tantalum-doped In2O3 (Ia-3) containing 9.5×10²⁰ cm⁻³ of substitutional Ta_In (3.12% of that sublattice), periodic array of neutral dopants, site beside 6 O, at the undoped r2SCAN lattice, site symmetry 2, no spin-orbit coupling | LAK on r2SCAN geometries (remark: the same calculation in HSE06 missed its lab check; another form is close in energy, and other methods may prefer it) | calculated change in Eg on adding as many electrons to the undoped host in jellium: -0.015 eV | blue shift of the absorption edge of the undoped host at the same electron concentration in jellium: 1.671 eV | optical effective mass for the same electron doping modelled by a uniform neutralising background instead of dopants: 0.462 m₀ | unscreened ωp of the jellium-compensated pristine host at equal electron concentration: 2.39 eV
reaction Nb(N(CH3)2)5(g) + 2 SiH4(g) → NbSi2(s) + 5 CH3NCH2(g) + 13/2 H2(g) | ωB97M(2) with measured sublimation enthalpies and rev-vdW-DF2's formation energy of the solid (remark: the same calculation in ωB97M-V missed its lab check) | ΔrH(298 K): 3.55 eV
the aqueous oxidation of the Si-Si bond of SiH2(OH)-SiH2BH3⁻ (a cluster model of boron-doped silicon) by H2O2, 3 further explicit waters, etchant at 1 mol/L, an alternative to the lowest path found, multistep oxidation | ωB97M-V/SMD//B3LYP-D4 (remark: this method missed its lab check) | Gibbs energy of activation at 25 °C taken as the largest increase from the reactants or any preceding minimum: 124.4 kJ mol⁻¹
dimerized Ge(100)-(2×1) surface saturated with one H atom per dimer atom, reaction Ge-H* + SiH3Me → Ge-SiH2Me* + H2 (SiH3Me = methylsilane), 1.28 nm² cell, gas at 10 Pa | transition-state theory on HSE06-D3(BJ)//r2SCAN+rVV10 (remark: r2SCAN+rVV10 missed its lab check on sticking probabilities; other bonds change too) | kB T² d ln k/dT for the reaction from the adsorbed state at 250 °C: 1.69 eV | log10 of the rate constant from the adsorbed state in s⁻¹ at 250 °C: -4.5 | log10 of the back-reaction rate constant in s⁻¹ at 250 °C: -8.2 | log10 of the reactive uptake coefficient at 250 °C: -16.9
F-covered NiAl(110) at a coverage of 13.0 F atoms/nm², starting from the clean surface, reaction F(g) → F(surface), 0.92 nm² cell | rev-vdW-DF2//r2SCAN+rVV10 (remark: r2SCAN+rVV10 missed its lab check; a rebuilt layer, which a real surface needn't reach) | coverage-averaged reaction energy, 0 → this coverage: -5.45 eV
amorphous InGaZnO4 of low density (5.53 g/cm³), O atom (bonded to 1 In and 2 Ga at 1.85 to 2.19 Å), defect-free, quenched sample 5 | r2SCAN with semicore states (remark: such values missed their lab check; a learned potential made the glass) | oxygen-17 quadrupolar coupling C_Q: 5.30 MHz
bare Ru(0001) surface relative to amorphous TiO2 with 4.1 OH nm⁻², initial uptake of bis(ethylcyclopentadienyl)ruthenium with no inhibitor, precursor at 10 Pa | transition-state theory on optB88-vdW//r2SCAN+rVV10 (no better than guessing on published processes) (remark: r2SCAN+rVV10 missed its lab check on sticking probabilities; first steps on ideal surfaces, not a film's selectivity; one patch of a glass that a learned potential made; this approach missed its lab check on selectivity; uptake on Ru(0001) may be too high) | log10 of the uptake rate ratio of Ru(0001) to TiO2 at 250 °C: 9.4 | log10 of the uptake rate ratio of Ru(0001) to TiO2 at 350 °C: 8.0
amorphous In-Zn oxide (In:Zn = 2:1), O atom (bonded to 2 In and 2 Zn at 1.94 to 2.33 Å), defect-free, quenched sample 1 | r2SCAN (remark: such values missed their lab check; a learned potential made the glass) | oxygen-17 quadrupolar coupling C_Q: 2.51 MHz | quadrupolar asymmetry parameter ηQ: 0.89
reaction NH* + O* → OH* + N* on Al-terminated γ-TiAl(110) | r2SCAN+rVV10//rev-vdW-DF2 (remark: the same calculation in rev-vdW-DF2 missed its lab check; the slab's lower magnetic state isn't used) | transition-state energy relative to the separately adsorbed reactants: 1.30 eV
the gas-phase reaction HN(CH3)2 + Si(OCH3)(OSiH3)3 → CH3OH + Si(OSiH3)3(N(CH3)2), second reactant: a molecular model of a methoxy group; surface modeled: silica | PW6B95-D3(BJ)//ωB97X-D3(BJ) (remark: not checked against measurements) | ΔHTS (298 K, singlet, step 2 of 2, vs. separated reactants): 66.1 kJ mol⁻¹
Cu(111) with an adatom, reaction Cu* + HCl(g) + PF3(g) → CuCl(PF3)(g) + 0.5 H2(g) at the added Cu atom (originally bonded to 3 Cu), 1.37 nm² cell | rev-vdW-DF2//r2SCAN+rVV10 (remark: not checked against measurements) | ΔE_overall per atom removed: -0.46 eV
R3m InGaZnO4 with 25% of the Zn atoms replaced by Ti (3.1×10²¹ cm⁻³), crystal with Ga and Zn in separate layers, periodic array of neutral dopants, at the undoped r2SCAN lattice, no spin-orbit coupling | LAK on r2SCAN geometries (remark: not checked against measurements; the band is ill-defined, so it's taken as rigid; dopant states pin the Fermi level, so the carrier count is an estimate) | Fermi level relative to the conduction band minimum: 1.758 eV
hydroxylated β-Ga2O3(010), with 5.8 terminal OH and 5.8 bridging OH per nm², reaction O-H* + GaEt3 → O-GaEt2* + C2H6 (first ligand exchange), 1.37 nm² cell | r2SCAN+rVV10 | transition-state interatomic distance of the H–C bond made in the reaction: 1.40 Å | transition-state interatomic distance of the Ga–O bond made in the reaction: 2.99 Å | d(O–H) at the TS (bond cleaved): 1.27 Å | d(Ga–C) at the TS (bond cleaved): 2.19 Å | νi(TS), lower bound: 1126 cm-1
the reaction TiCpN* → Ti(Cp)* + N* on N/Ti-terminated TiN(100) | rev-vdW-DF2 (remark: this method missed its lab check) | energy barrier for the surface reaction from the adsorbed initial state: 2.90 eV
gas-phase oxidative addition of N2H4 to CuCl to form Cu(NH2)2Cl | transition-state theory with Eckart tunneling on ωB97M-V//ωB97X-D3(BJ) (remark: this method missed its lab check on rates; spin-contaminated; may be far slower at low pressure; the pair may be trapped as a complex) | log10 of the reaction efficiency k/k_coll at 100 °C in the high-pressure limit: -7.2 | log10 of the reaction efficiency k/k_coll at 200 °C in the high-pressure limit: -6.6 | log10 of the reaction efficiency k/k_coll at 300 °C in the high-pressure limit: -6.2 | log10 of the reaction efficiency k/k_coll at 400 °C in the high-pressure limit: -5.8
monoclinic hafnia (P2_1/c, No. 14), W_Hf defect, in its lowest form at each charge | DD-r2SCAN (remark: the supercell may bias an open shell's anisotropy; not checked against measurements) | lowest eigenvalue of the elastic dipole tensor in charge state 0 (positive for lattice expansion): -5.0 eV | middle principal value of the elastic dipole tensor Pij at q = 0 (positive = expands the crystal): -4.0 eV | P1 in the 0 charge state (elastic dipole principal values ordered P1 ≥ P2 ≥ P3, positive for dilatation of the crystal): -1.8 eV